Calculated properties

crystal & space group & case & functional & electron affinity [eV] \\
\hline
Ca$_2$TaN$_3$ & No. 36 & (100)-oriented surface, outermost layer Ca, subsurface N, from the bulk band edges & DFT (r2SCAN) & -0.22 \\